Calculated properties

a-MoWNiSi (atomic ratio Mo:W:Ni:Si = 38:18:13:31); r²SCAN (remark: a learned potential made the glass; not converged); Seebeck coefficient S at 300 K: -1.1 uV/K